{"compound": "BeHg6Te7", "space_group": "R3m", "method": "HISS", "effective mass of electrons [mₑ]": 0.04}
{"compound": "tetragonal AsGaO4", "space_group": "I41/amd", "method": "DFT (LDA)", "effective mass of electrons [mₑ]": 0.22}
{"compound": "orthorhombic CdHg3S2Se2", "space_group": "Cmm2", "method": "hybrid DFT (HSE06)", "effective mass of electrons [mₑ]": 0.04}
{"compound": "orthorhombic AgCs2O2Rb3Te", "space_group": "Pmm2", "method": "GAM", "effective mass of electrons [mₑ]": 0.48}
{"compound": "Ca4MgTe3S2", "space_group": "Imm2", "method": "DFT-PBEsol", "effective mass of electrons [mₑ]": 0.44}
{"compound": "rhombohedral CdHg2S5Zn2", "space_group": "R3m", "method": "DFT (r2SCAN)", "effective mass of electrons [mₑ]": 0.11}
{"compound": "CsAgSiC", "space_group": "Ama2", "method": "DFT-PBEsol", "effective mass of electrons [mₑ]": 0.40}
{"compound": "Li2ThPbSe4", "space_group": "P2/m", "method": "DFT (r2SCAN)", "effective mass of electrons [mₑ]": 0.86}
{"compound": "monoclinic Cl4F2GeRb2", "space_group": "C2/m", "method": "r2SCAN+SOC", "effective mass of electrons [mₑ]": 0.77}
{"compound": "KTlTeSe4", "space_group": "Cm", "method": "DFT-PBEsol", "effective mass of electrons [mₑ]": 0.18}
{"compound": "rhombohedral ordered MgS0.25Te0.75", "space_group": "R3m", "method": "hybrid DFT (HSE06)", "effective mass of electrons [mₑ]": 0.24}
{"compound": "Mg2Zn3CdSe4Te2", "space_group": "P1", "method": "vdW-DF-cx", "effective mass of electrons [mₑ]": 0.13}
{"compound": "tetragonal GeO4Pt", "space_group": "I41md", "method": "DFT-PBEsol", "effective mass of electrons [mₑ]": 0.44}
{"compound": "Na2RuZnC6N6", "space_group": "Fm-3m", "method": "TASK", "effective mass of electrons [mₑ]": 1.31}
{"compound": "orthorhombic Au2Na4PSb", "space_group": "Amm2", "method": "DFT (r2SCAN)", "remark": "doubtful", "effective mass of electrons [mₑ]": 0.19}
{"compound": "monoclinic Mg2SeTe3Zn2", "space_group": "Cm", "method": "DFT-PBEsol", "effective mass of electrons [mₑ]": 0.14}